Within DLPNO-CCSD(T)/CBS//B3LYP-D4 plus ωB97M-V/SMD solvation, the reaction between HCl and In(OH)2(NHInCl2(H2O))(H2O) in water yielding In(OH)2(NH2)(H2O) and InCl3(H2O) (undissociated molecules at 1 mol/L in pure water, no explicit solvent) (remark: checked against only a few measurements) is found to have a Gibbs free energy of reaction at 25 °C of -71.4 kJ mol⁻¹. Within transition-state theory on RPBE//r2SCAN+rVV10, the reaction O-Mn(C5H5)* + N2H4 → O-Mn(NHNH2)* + CpH (co-reactant's ligand exchange; following O-H* + MnCp2 → O-Mn(C5H5)* + CpH; the grafted Mn is bonded to one O and one OH of the surface) on silanol-terminated SiO2(101) in the α-cristobalite structure, αOH = 4.9 OH/nm² (single silanols only) (1.63 nm² cell) (remark: r2SCAN+rVV10 missed its lab check on barriers; the reference surface isn't in its lowest form) is found to have a log10 k (s⁻¹) for barrier crossing from the adsorbed state, 300 °C of 6.2 and a log10 k (s⁻¹) for barrier crossing from the adsorbed state, 400 °C of 7.1.